Calculations on Ba2HgO2Br2 (space group C2/m) (+2.4% uniaxial strain along [001], other dimensions held) with DFT (r2SCAN) yield an average nearest-neighbor distance of 2.592 Å, a min. Ba–1NN distance of 2.595 Å and a first-shell Ba bond distance (max.) of 2.657 Å.
With DFT (r2SCAN), we obtain for Ta2ZrMoP4 (space group Pmm2) (on the lattice of Ta2NbMoP4) an average nearest-neighbor distance of 2.495 Å and an average nearest-neighbor distance at the 6-coordinate Zr site of 2.573 Å.
With DFT (r2SCAN), we obtain for GaAl2N3 (space group I-4m2) (+2.4% uniaxial strain along [100], other dimensions held) an average nearest-neighbor distance of 1.912 Å, a min. Ga–1NN distance of 1.957 Å and a first-shell Ga bond distance (max.) of 1.970 Å.
With DFT (r2SCAN), we obtain for InSi2 (indium silicide) (space group R-3m, rhombohedral) (on the lattice of InGa2) (remark: doubtful: two programs disagree under PBEsol) an average nearest-neighbor distance of 2.705 Å.
With hybrid DFT (HSE06), we obtain for GaAlO3 (gallium aluminum oxide) (space group P2_1/m, monoclinic) (on the lattice of ScAlO3) an average nearest-neighbor distance of 1.856 Å and an average nearest-neighbor distance at the 6-coordinate Ga site of 2.076 Å.
Calculations on Sr2STe (space group P4/mmm, tetragonal) (on the lattice of Ba2STe) with hybrid DFT (HSE06) yield an average nearest-neighbor distance of 3.379 Å and an average nearest-neighbor distance at the 6-coordinate Sr site of 3.380 Å.
Calculations on BaMgAlSn2 intermetallic (space group I-4m2, tetragonal) (+2.25% shear strain between [001] and [100]) with DFT (r2SCAN) yield an average nearest-neighbor distance of 3.017 Å, a min. Mg–1NN distance of 2.862 Å and a first-shell Mg bond distance (max.) of 2.886 Å.
With rVV10, we obtain for Ti2SSe3 (space group Pm, monoclinic) (+3% uniaxial strain along [100], other dimensions held) an average nearest-neighbor distance of 2.510 Å, a min. Se–1NN distance of 2.573 Å and a first-shell Se bond distance (max.) of 2.610 Å.